{"formula": "amorphous InGaZnO4 of low density (4.75 g/cm³)", "case": "Zn atom (bonded to 5 O; 2.75 Å from the defect) at interstitial H (charge +1; as a hydroxyl; nearest metals In at 2.6 Å, In at 2.6 Å, Zn at 2.8 Å, In at 2.8 Å and Zn at 3.0 Å)", "xc": "LAK on r2SCAN geometries", "remark": "such values missed their lab check; a learned potential made the glass", "⁶⁷Zn quadrupole coupling C_Q (eQV_zz/h) [MHz]": -15.0}